Calculated properties

When Ti5AgAl4 (P4/mmm) is calculated with PBEsol, the volume is 16 A^3/atom.
We ran r²SCAN on cubic Ni6BSn2 (Fm-3m) and found that its unit-cell parameter a is 7.550 Å, its mass density is 9.266 g/cm3 and its average distance from each atom to its closest neighbor is 2.102 Å.
We ran LAK on tetragonal Nb2Mo5W (I4/mmm) and found that its computed bandgap is 0.0 eV.
When rhombohedral HgZn4SeTe4 (R3m) is calculated with PBEsol, the bulk modulus B0 is 50 GPa.
When monoclinic MgAgInTe3 (Cm) is calculated with r²SCAN, the E_f is -0.6 eV atom⁻¹.
When NaCd2AlS4 (I-42m) (on the lattice of AgCd2AlS4) is calculated with r²SCAN, the lowest optical phonon frequency at Γ (imaginary shown as negative) is 61.99 cm-1, the mean clamped-ion dielectric constant is 4.523, the directionally averaged long-wavelength refractive index is 2.127 and the birefringence n∥ − n⊥ relative to the optic axis is 0.017.
When chalcopyrite CdSnAs2 (I-42d) is calculated with SCAN+rVV10, the E_f is -0.1 eV atom⁻¹. As measured, it has a formation enthalpy of -60.7 kJ/mol.
When orthorhombic Ti3Ta2NbMn3Ru3 (Cmm2) is calculated with PBEsol, the polycrystalline P-wave velocity is 6.029 km s⁻¹, the aggregate shear-wave velocity VS is 3.192 km s⁻¹ and the elastic-constant Debye temperature TD is 440.2 K.
When tetragonal GeS2 (I41/amd) is calculated with AFQMC, the cohesive energy is 3.353 eV atom⁻¹. In experiments on GeS2 (phase not stated), the cohesive energy is 3.63 eV per atom (heats of formation).
We ran EV93 on rhombohedral CdHgZn2S4 (R3m) and found that its electron band mass is 0.17 m₀.
When tetragonal SrAg2Se2 (I4/mmm) is calculated with N12, the E_f is -0.7 eV atom⁻¹.
When orthorhombic Cs2P2SO5 (Imm2) (biaxial ε∥ = +2%, (001) plane) is calculated with PBEsol, the computed minimum direct band gap is 4.092 eV.
When Fr6Se2IBr (P-6m2) is calculated with r2SCAN+D4, the mean clamped-ion dielectric constant is 3.149 and the directionally averaged long-wavelength refractive index is 1.775.
When tetragonal La2ZrInO (P4/mmm) is calculated with PBEsol, the volume is 23 A^3/atom.
When tetragonal BeMgCd2Te4 (P-42m) (biaxial ε∥ = +1.6%, (001) plane) is calculated with r²SCAN, the energy relative to the unstrained structure is 2.492 meV per atom and the average in-plane stress (σxx + σyy)/2 (tensile > 0) is 0.783 GPa.
We ran r²SCAN on eta-Ti3N2 (R-3m) (at p = 20 GPa) and found that its unit-cell parameter a is 2.918 Å, its unit cell dimension c is 20.99 Å, its mass density is 5.522 g/cm3, its average distance from each atom to its closest neighbor is 2.051 Å, its minimum first-shell distance around N is 2.045 Å and its maximum distance from N to its first-shell neighbors is 2.076 Å.
We ran PBEsol on triclinic CsGaGeBrCl5 (P1) (remark: doubtful) and found that its harmonic mean of the directional hole effective masses is 5.555 m₀.
When tetragonal NbNiCu (I4mm) is calculated with r²SCAN, the volume is 13 A^3/atom.
When orthorhombic W3Ru (Immm) (in the V3Ru lattice) is calculated with PBEsol, the lowest optical phonon frequency at Γ (imaginary shown as negative) is 116.3 cm-1.
When InGaAl2Sb4 (P-42m) is calculated with PBEsol, the bulk modulus B0 is 51 GPa.
We ran LDA on tetragonal BaAlAgGe2 (I-4m2) and found that its density of electronic states g(E) within roughly 0.2 eV on either side of the Fermi level is 0.369 states/eV per atom.
We ran vdW-DF3-opt2 on hexagonal MgCdI2 (P63/mmc) and found that its electron band mass is 0.38 m₀.
We ran HSE06 on orthorhombic Y2Cu2Sn (Cmmm) (remark: without LO-TO splitting) and found that its ω_max(Γ) is 187 cm-1.
We ran r²SCAN on hexagonal YPd2Ga (P63/mmc) (at p = 9 GPa) (remark: without LO-TO splitting) and found that its ω_max(Γ) is 216 cm-1.